First-principles data

A surface Al atom (bonded to 5 O, and to Cl of the adsorbate; 1.7 Å below the adsorbate-free surface's top heavy atom; one of 2 alike) beside the adsorbed product of the step O-H* + HfCl4 → O-HfCl3* + HCl on hydroxylated α-Al2O3(1-102) (4.1 terminal OH/nm², 4.1 bridging OH/nm²) (surface concentration Γ = 0.82 nm⁻²) was studied in HSE06 ΔSCF on r2SCAN+rVV10 geometries (remark: its lab check passed, but had no case like this; the product may have lower forms), where its core-level Al 2p3/2 binding-energy shift (relative to the substrate's own line) equals 0.18 eV.